With r2SCAN+rVV10, we obtain for ZnInOF3 (Amm2) (remark: or more) a smallest splitting between the lowest and next conduction bands near the conduction band minimum of 5.00 eV and a CB to CB+1 separation ΔE at the CBM k-point of 5.00 eV.